[GAM] InGaAlP3 (Cmc21), (110) surface, 11.6 Å film: calculated E_g (direct) = 2.157 eV